Si(111), with one H on each top Si atom, etch step F2(g) → F (on a further Si) + F (on the site's own Si), with the surface's Si-Si (the named bond) and Si-Si parted (the first reaction of F2 near the Si-Si back bond of (*Si)2SiF2; once the site has reacted with 1 HF), 1.15 nm² cell
functional: RPBE//r2SCAN+rVV10
remark: not checked against measurements
adsorption energy of the reactant in the initial state, negative when bound: 0.09 eV
product energy with respect to the separated reactants: -5.29 eV

amorphous InGaZnO4 with 6.9 OH/nm², reaction O-GaMe2* + H2O → O-GaMe(OH)* + CH4 (co-reactant's ligand exchange; following O-H* + GaMe3 → O-GaMe2* + CH4; the grafted Ga is bonded to two O of the surface), 1.16 nm² surface cell
functional: HSE06-D3(BJ)//r2SCAN+rVV10
remark: not checked against measurements; one patch of a glass that a learned potential made
ΔE_ads before reaction (negative if bound): -0.91 eV
energy of reaction from isolated reactants to isolated products, at the best site identified: -1.12 eV

amorphous SiO2 with an OH coverage of 4.1 nm⁻², etch step (*O)3SiF + HCl(g) → (*O)2SiClF + *OH (HCl breaking the Si-O back bond), Si site with initial d(Si–F) = 1.58 Å and d(Si–O) = 1.60, 1.61, 1.63 Å, 1.45 nm² supercell
functional: rev-vdW-DF2//r2SCAN+rVV10
remark: not checked against measurements; one patch of a glass that a learned potential made; one site of one small amorphous model; the reference surface relaxed to a lower form; the surface is metastable, as it has a lower form
adsorption energy of the reactant in the initial state, negative when bound: -0.29 eV
product energy with respect to the separated reactants: -0.68 eV

bilayer-stepped 4H-SiC(000-1), otherwise H-saturated, reaction C2H2(g) → C2H2* (addition to dangling bonds; one C atom bonds to the bare site) at a bare Si atom at a step's edge, adjacent Si-H group, surface supercell of 2.62 nm²
functional: ωB97M-V//r2SCAN+rVV10
remark: not checked against measurements
ΔE_ads before reaction (negative if bound): -0.25 eV
E_rxn (product vs. separated reactants): -1.23 eV

Si0.5Ge0.5(100)-(2×1), with one Cl on each dimer atom, etch step (*Si)SiCl3 + HCl(g) → *SiH + SiCl4(g) (HCl breaking the last Si-Si back bond; once the site has reacted with 2 Cl2), 1.22 nm² cell
functional: HSE06-D3(BJ)//r2SCAN+rVV10 with a ωB97M-V cluster correction
remark: not checked against measurements; includes the strain of a crowded layer; one random arrangement of the alloy
adsorption energy of the reactant in the initial state, negative when bound: -0.20 eV

NH2/NH-terminated a-Si3N4 (4.3 NH2 nm⁻², 4.3 NH nm⁻²), etch step (*N)3Si(NH2) + HF(g) → (*N)2SiF(NH2) + *NH (HF breaking the Si-N back bond), four-coordinate Si site, Si-N = 1.72/1.75/1.77/1.77 Å in the initial state, 1.77 Å bond dissociates, 1.16 nm² periodic cell
functional: HSE06-D3(BJ)//r2SCAN+rVV10 with a ωB97M-V cluster correction
remark: not checked against measurements; one patch of a glass that a learned potential made; one site of one small amorphous model; the surface is metastable, as it has a lower form
energy of adsorption before reaction (negative = favourable): -0.87 eV

AlN(10-10) with adsorbed NH2 (one per top Al) and H (one per top N), reaction N-H* + AlEt3 → N-AlEt2* + C2H6 (first ligand exchange), 0.93 nm² surface cell
functional: rev-vdW-DF2//r2SCAN+rVV10
remark: not checked against measurements
ΔE_ads before reaction (negative if bound): -1.39 eV
reaction energy from separated reactants to separated products: -2.05 eV
energy of reaction from isolated reactants to isolated products, at the best site identified: -2.42 eV
pre-desorption reaction energy, from separated reactants to adsorbed products: -2.33 eV
product desorption energy: 0.29 eV

clean Si(001)-2×1, with one As atom just under the site, reaction AsH3(g) → AsH2* + H* (dissociative adsorption) at the two atoms of one dimer (bare Si and bare Si), 2.36 nm² cell
functional: HSE06-D3(BJ)//r2SCAN+rVV10
remark: not checked against measurements; its electronic state is in doubt
ΔE_ads before reaction (negative if bound): -1.14 eV
E_rxn (product vs. separated reactants): -2.37 eV

pristine monoclinic HfO2(-111), etch step *HfCl + HCl(g) → *HfCl-Cl + H (on 1 O) (HCl splitting its H-Cl bond; once the site has reacted with 1 HCl), 1.31 nm² surface cell
functional: RPBE//r2SCAN+rVV10
remark: not checked against measurements
adsorption energy of the reactant in the initial state, negative when bound: -0.20 eV

H-covered Ge(111) with one adatom bound to each topmost Ge, etch step (*Ge)3GeH + HCl(g) → (*Ge)3GeCl + H2(g) (HCl replacing H), 1.25 nm² surface cell
functional: rev-vdW-DF2//r2SCAN+rVV10
remark: not checked against measurements
energy of adsorption before reaction (negative = favourable): -0.15 eV
reaction energy from separated reactants to separated products: -0.78 eV
energy change on forming the adsorbed products from the separated reactants: -0.82 eV
desorption energy of the gas-phase product: 0.04 eV